{"formula": "Pb4CdS5", "sg": "Immm", "case": "(001) surface, 10.3 Å film", "xc": "HSE06", "CBM depth below vacuum [eV]": 4.15}
{"formula": "tetragonal LaYSbO4I", "sg": "I4/mmm, no. 139", "xc": "HSE06", "energy of mixing ΔE_mix (reference states: LaY2O4I and LaSb2O4I, both in space group P4/mmm) [meV/atom]": -52.49}
{"formula": "tetragonal Sc4AsSe4", "sg": "I4/m, no. 87", "case": "(110) surface, 18.0 Å thin film", "xc": "PBEsol", "work function φ [eV]": 3.88}
{"formula": "hexagonal LiBa2CuP2", "sg": "P-6m2, no. 187", "case": "zinc on the lithium site, sublattice concentration 1/4", "xc": "PBEsol", "theoretical E_gap (HOMO-LUMO) [eV]": 0.000}
{"formula": "LiVF4", "sg": "Cmmm", "xc": "PBEsol", "lowest zone-center optical phonon frequency (negative if imaginary) [cm^-1]": 70.25}
{"formula": "Zr3Ti5N8", "sg": "F222", "case": "C substituting for N (site 2 of 5), 1 in 16", "xc": "LDA", "density of states within about 0.4 eV of the Fermi energy [states/eV per atom]": 0.412}
{"formula": "monoclinic Lu2ScAlO6", "sg": "C2/m, no. 12", "case": "zirconium on the scandium site, sublattice concentration 1/4", "xc": "HSE06", "ΔE_sub [eV]": 2.53}
{"formula": "LaRh2GaGe", "sg": "I4mm", "case": "neutral La vacancy, 25-atom cell, from the pure elements", "xc": "r2SCAN+SOC", "remark": "doubtful: it includes the strain energy of another functional's geometry", "formation energy E_f [eV]": 4.19}
{"formula": "tetragonal MgTa2Pd9", "sg": "P4/mmm, no. 123", "case": "niobium on the tantalum site, sublattice concentration 1/8", "xc": "r2SCAN", "a [Å]": 3.930, "c lattice constant [Å]": 11.81, "avg. dopant–NN distance (12 neighbors) [Å]": 2.773, "lattice volume change on a per-atom basis [%]": 0.035}
{"formula": "hexagonal RhAl3", "sg": "P63/mmc, no. 194", "case": "silicon on the aluminum site (3-fold site), sublattice concentration 1/24", "xc": "HSE06", "ΔE_sub [eV]": 0.97}
{"formula": "monoclinic Pd4Pt2CoAl2", "sg": "Cm, no. 8", "xc": "r2SCAN", "maximum spin magnetic moment on a single atom [μB]": 2.135}
{"formula": "orthorhombic UBC", "sg": "Cmcm, no. 63", "case": "(100) surface, 3.6 Å thin film", "xc": "r2SCAN", "work function φ [eV]": 3.09}
{"formula": "tetragonal YSc2In3N6", "sg": "P4mm, no. 99", "case": "neutral scandium monovacancy (site 1 of 2), calculated in a cell of 48 atoms", "xc": "HSE06", "theoretical largest Eg near the Fermi energy [eV]": 0.696, "theoretical E_gap (HOMO-LUMO) [eV]": 0.000, "net spin magnetisation per cell [μB]": 3, "maximum spin magnetic moment on a single atom [μB]": 0.682}
{"formula": "cubic Mg3CdSe4", "sg": "P-43m, no. 215", "case": "antimony on the selenium site, sublattice concentration 1/16", "xc": "PBEsol", "ΔE_sub [eV]": 3.22}
{"formula": "cubic Hf2Ru6C", "sg": "Fm-3m, no. 225", "xc": "r2SCAN", "density of states within about 0.2 eV of the Fermi energy [states/eV per atom]": 0.838}
{"formula": "IrCo6Ni5", "sg": "Immm", "case": "(001) surface, 15.7 Å film", "xc": "r2SCAN", "mean nearest-neighbor separation [Å]": 2.438, "film thickness t from the outermost nuclear positions [Å]": 13.81, "minimum interatomic distance [Å]": 2.407}
{"formula": "orthorhombic SrFeN2", "sg": "Cmce, no. 64", "xc": "optPBE-vdW", "atomic volume [Å^3/atom]": 14.2}
{"formula": "tetragonal La4YSe5", "sg": "I4/m, no. 87", "xc": "PBEsol", "formation energy [eV per atom]": -1.99}
{"formula": "rhombohedral Mg2Cd2Se3Te", "sg": "R3m, no. 160", "case": "bismuth on the tellurium site, sublattice concentration 1/4", "xc": "LMBJ", "remark": "doubtful: the moment doesn't fit the electron count, so bands are partly filled on this k-mesh", "net spin magnetisation per cell [μB]": 0.778, "maximum spin magnetic moment on a single atom [μB]": 0.260}
{"formula": "tetragonal CuZn8", "sg": "I4/mmm, no. 139", "case": "gallium on the zinc site (next to 2 Cu and 10 Zn), sublattice concentration 1/24", "xc": "r2SCAN", "ΔE_sub [eV]": 0.22}
{"formula": "trigonal SrPtPdO6", "sg": "P312, no. 149", "case": "(11-20) surface, 5.2 Å thin film", "xc": "HSE06", "theoretical VBM–CBM gap [eV]": 1.68}
{"formula": "Sc2Zn2Sn", "case": "(100) film, about 10 Å thick (on the ordered crystal's own axes), with Y for the outermost Sc", "xc": "HSE06", "theoretical VBM–CBM gap [eV]": 0.00}
{"formula": "Cs2ReFBr5", "sg": "I4mm", "case": "(100) surface, 7.5 Å film", "xc": "SevenNet-l3i5 (machine-learned potential)", "remark": "not the ground state", "surface formation energy [J/m²]": 0.03}
{"formula": "Pd7Ni5", "case": "(100) film, about 11 Å thick, with Cu for the outermost Ni", "xc": "r2SCAN", "work function φ [eV]": 4.80}
{"formula": "rhombohedral Hf2ZrTiN4", "sg": "R-3m, no. 166", "xc": "PBEsol", "remark": "without LO-TO splitting", "highest phonon wavenumber at q = 0 (without LO–TO splitting) [cm^-1]": 549}
{"formula": "LaPdCuSn2", "sg": "P21/m", "case": "(100) surface, 9.1 Å film", "xc": "mBEEF", "work function φ [eV]": 4.21}
{"formula": "orthorhombic Rh5CuAl6", "sg": "Immm, no. 71", "xc": "PBEsol", "compression modulus [GPa]": 197}
{"formula": "Ni2Cu2AlIn2", "sg": "Amm2", "xc": "r2SCAN", "formation energy [eV per atom]": -0.10}
{"formula": "Ag2CdGeTeS3", "sg": "P1", "xc": "HSE06", "energy of mixing ΔE_mix (reference states: Ag2CdGeTe4 and Ag2CdGeS4, both in space group I-4) [meV/atom]": 21.02}
{"formula": "orthorhombic InGaSSe", "sg": "Pmn21, no. 31", "case": "(100) surface, 7.8 Å thin film", "xc": "HSE06", "CBM depth below vacuum [eV]": 4.38}
{"formula": "orthorhombic Sc2InAl3N6", "sg": "Pmm2, no. 25", "case": "mercury on the aluminum site (site 3 of 3), sublattice concentration 1/12", "xc": "r2SCAN+rVV10", "net spin magnetisation per cell [μB]": 1, "maximum spin magnetic moment on a single atom [μB]": 0.176}
{"formula": "monoclinic RbSbO2", "sg": "C2/c, no. 15", "case": "(001) surface, 4.7 Å thin film", "xc": "BEEF-vdW", "remark": "doubtful: it includes the strain energy of another functional's geometry", "surface formation energy [J/m²]": 0.23}